Computed values

Crystal, Space group, Theory, Clamped-ion permittivity ε∞ computed with the r2SCAN functional
double perovskite Ca2InSbO6, -, r2SCAN, 3.90
PbCu2O2, C2/c, r2SCAN, 8.27